{"compound": "KLiMgTe2", "space_group": "P3m1", "method": "LDA+U", "calculated minimum vertical band gap [eV]": 1.858}
{"compound": "CsI2", "space_group": "C2/m", "system": "(100) plane strained biaxially by +1%", "method": "r2SCAN", "average volume per atom [Å^3/atom]": 56.5}
{"compound": "Ru3LiSi2", "space_group": "P4/mmm", "method": "PBEsol", "lowest optical phonon frequency at Γ (imaginary shown as negative) [cm-1]": 69.63}
{"compound": "β-BeO", "system": "(100) plane strained biaxially by +2.4%", "method": "HSE06", "calculated minimum vertical band gap [eV]": 8.707, "observed": "unstrained BeO (P63mc): band gap 10.6 eV"}